DFT (PBE) predicts that orthorhombic ordered Hf0.5Zr0.5SiO4 (Amm2) (at 1.5 GPa) has a hole mass (harmonic mean over directions) of 1.248 m_e.
DFT-LDA predicts that trigonal GaBN2 (P3m1) has a hole mass (harmonic mean over directions) of 0.694 m_e.
DFT-LDA gives a sheet of GeCrTe3 (+3.6% biaxial strain in its plane) a hole mass (harmonic mean over directions) of 0.350 m_e and a largest spin moment on one atom of 2.885 μB.
DFT (PBEsol) predicts that monoclinic ordered Ga0.25Al0.75N (Pm) (+1.2% shear strain between [100] and [010]) has a hole mass (harmonic mean over directions) of 0.877 m_e, an energy relative to the unstrained cell of 0.490 meV/atom and a shear stress of 1.244 GPa.
DFT-LDA gives SnGeSeTe (R3m) (remark: doubtful) a hole mass (harmonic mean over directions) of 0.210 m_e.
DFT (PBE) predicts that rhombohedral ordered Sr0.5Ca0.5O (R-3m) (-2.4% uniaxial strain along [0001]) has a hole mass (harmonic mean over directions) of 0.862 m_e, an energy relative to the unstrained cell of 4.409 meV/atom and a uniaxial stress, positive in tension of -3.653 GPa.
PBE+D3(BJ) gives trigonal ordered MoSe1.5Te0.5 (P-3m1) (P-3m1 order with 24% unlike pairs) (remark: doubtful: the gap is so narrow that the bands may be inverted) a hole mass (harmonic mean over directions) of 1.548 m_e.
DFT (PBE) gives Ca2In2O5 (C2/c) a hole mass (harmonic mean over directions) of 0.704 m_e.